{"formula": "Cd2HfO4", "sg": "C2/m", "case": "+2.25% biaxial strain in the (001) plane", "xc": "r²SCAN", "remark": "without LO-TO splitting", "highest-frequency Γ mode without LO–TO splitting [cm^-1]": 676}
{"formula": "Ca2Zn4Al3Ga", "sg": "C222", "xc": "PET-OMAD-S (machine-learned potential)", "average volume per atom [Å³/atom]": 18.5}
{"formula": "cadmium monoxide", "sg": "R3m", "xc": "r²SCAN", "remark": "doubtful: the gap is so narrow that the bands may be crossed or inverted", "calculated minimum direct band gap [eV]": 0.108, "measured": "CdO (Fm-3m): smallest direct gap 2.29 eV (polycrystal, optical, degenerate n-type, annealed at 1000 C, Burstein shifted, photocurrent spectroscopy)"}
{"formula": "Zr3BN", "sg": "R32", "xc": "r²SCAN", "ΔHf [eV atom⁻¹]": -1.03}
{"formula": "Li3TbBi2", "sg": "P-3m1", "xc": "GGA-PBEsol", "net magnetization [μB/atom]": 0.97}
{"formula": "Rb4BeP2", "sg": "R-3m", "xc": "r²SCAN+D3(BJ)-ATM", "direction-averaged optical dielectric constant": 4.057, "static refractive index n(0) averaged over directions": 2.014}
{"formula": "CdAlSbSe", "sg": "R3m", "case": "biaxial ε∥ = -2%, (0001) plane", "xc": "HSE", "unit-cell parameter a [Å]": 4.265, "unit cell dimension c [Å]": 21.52, "density ρ [g/cm3]": 5.000, "mean NN distance [Å]": 2.540, "shortest Al nearest-neighbour distance [Å]": 2.428, "maximum first-shell Al–neighbour separation r_max [Å]": 2.624}
{"formula": "ordered HgS0.8Se0.2", "sg": "Cm", "xc": "GGA-PBEsol", "average volume per atom [Å³/atom]": 26.0}
{"formula": "RbNa2H3", "sg": "Immm", "case": "in the CsNa2H3 lattice", "xc": "LMBJ", "calculated E_gap [eV]": 5.86}
{"formula": "ordered Ta0.5Nb0.5Ni", "sg": "P4/mmm", "xc": "TPSS", "remark": "doubtful", "Fermi-surface average of vF [10⁵ m/s]": 4.267}
{"formula": "SrPdAuSi2", "sg": "I-4m2", "case": "-1.2% uniaxial strain along [110]", "xc": "r²SCAN+SOC", "average volume per atom [Å³/atom]": 19.0}
{"formula": "MnCo2Al", "sg": "Fm-3m", "case": "+2.4% biaxial strain in the (111) plane", "xc": "DFT-LDA", "average volume per atom [Å³/atom]": 11.1}